Computed values

According to r2SCAN+rVV10, NbAu3Te2Se2 (Cmm2, No. 35) has a mean net atomic charge of Au from Bader analysis of -0.25 e, a mean net atomic charge of Nb from Bader analysis of 1.49 e, a mean net atomic charge of Te from Bader analysis of 0.01 e and a mean net atomic charge of Se from Bader analysis of -0.39 e.
At the r2SCAN level, AlInAg3 (P21/c, No. 14) shows a mean net atomic charge of Ag from Bader analysis of -0.32 e, a mean net atomic charge of In from Bader analysis of 0.24 e and a mean net atomic charge of Al from Bader analysis of 0.72 e.
At the r2SCAN level, Ag3Pd2 (P21/m, No. 11) shows a mean net atomic charge of Pd from Bader analysis of -0.13 e and a mean net atomic charge of Ag from Bader analysis of 0.09 e.
According to r2SCAN, Ti2Cr4Ga3C3 (C2/c) has a mean net atomic charge of Ti from Bader analysis of 1.55 e, a mean net atomic charge of Cr from Bader analysis of 0.96 e, a mean net atomic charge of Ga from Bader analysis of -0.61 e and a mean net atomic charge of C from Bader analysis of -1.70 e.
At the r2SCAN level, WHgBa2O6 (C2/m, No. 12) shows a mean net atomic charge of Ba from Bader analysis of 1.62 e, a mean net atomic charge of Hg from Bader analysis of 1.10 e, a mean net atomic charge of W from Bader analysis of 3.10 e and a mean net atomic charge of O from Bader analysis of -1.24 e.
At the r2SCAN+rVV10 level, PuNp3Rb4S8 (R-3m, No. 166) shows a mean net atomic charge of Rb from Bader analysis of 0.80 e, a mean net atomic charge of Np from Bader analysis of 1.89 e, a mean net atomic charge of Pu from Bader analysis of 1.81 e and a mean net atomic charge of S from Bader analysis of -1.33 e.
At the r2SCAN level, VCaLi3N3 (R-3, No. 148) shows a mean net atomic charge of Li from Bader analysis of 0.86 e, a mean net atomic charge of Ca from Bader analysis of 1.50 e, a mean net atomic charge of V from Bader analysis of 1.48 e and a mean net atomic charge of N from Bader analysis of -1.85 e.
At the r2SCAN level, RuPSe (P21/c, No. 14) shows a mean net atomic charge of Ru from Bader analysis of 0.29 e, a mean net atomic charge of P from Bader analysis of -0.04 e and a mean net atomic charge of Se from Bader analysis of -0.25 e.
According to r2SCAN, ScIr2Ga7 (I4/mmm) has a mean net atomic charge of Sc from Bader analysis of 1.45 e, a mean net atomic charge of Ir from Bader analysis of -1.43 e and a mean net atomic charge of Ga from Bader analysis of 0.20 e.
At the r2SCAN level, Sn3ZnBa2 (Pmm2, No. 25) shows a mean net atomic charge of Ba from Bader analysis of 1.24 e, a mean net atomic charge of Zn from Bader analysis of -0.24 e and a mean net atomic charge of Sn from Bader analysis of -0.75 e.
At the r2SCAN+U level, rhombohedral perovskite NiPrO3 shows a mean net atomic charge of Pr from Bader analysis of 2.22 e, a mean net atomic charge of Ni from Bader analysis of 1.44 e and a mean net atomic charge of O from Bader analysis of -1.22 e.
According to r2SCAN+U, VYbLi2F8 (I-4, No. 82) has a mean net atomic charge of Li from Bader analysis of 0.92 e, a mean net atomic charge of Yb from Bader analysis of 2.33 e, a mean net atomic charge of V from Bader analysis of 2.17 e and a mean net atomic charge of F from Bader analysis of -0.79 e.
At the r2SCAN level, Ga6Au3Sr2 (P-62m, No. 189) shows a mean net atomic charge of Sr from Bader analysis of 1.43 e, a mean net atomic charge of Au from Bader analysis of -1.23 e and a mean net atomic charge of Ga from Bader analysis of 0.14 e.
According to r2SCAN, K2H6TeO10Se (C2/c, No. 15) has a mean net atomic charge of K from Bader analysis of 0.90 e, a mean net atomic charge of H from Bader analysis of 0.63 e, a mean net atomic charge of Te from Bader analysis of 3.48 e, a mean net atomic charge of Se from Bader analysis of 2.95 e and a mean net atomic charge of O from Bader analysis of -1.20 e.
According to r2SCAN, Eu3B4H12O3 (Cmc21, No. 36) has a mean net atomic charge of Eu from Bader analysis of 1.62 e, a mean net atomic charge of H from Bader analysis of -0.65 e, a mean net atomic charge of B from Bader analysis of 1.93 e and a mean net atomic charge of O from Bader analysis of -1.59 e.
According to r2SCAN+U, Mn4Li3KF12 (Im-3, No. 204) has a mean net atomic charge of K from Bader analysis of 0.88 e, a mean net atomic charge of Li from Bader analysis of 0.93 e, a mean net atomic charge of Mn from Bader analysis of 1.64 e and a mean net atomic charge of F from Bader analysis of -0.85 e.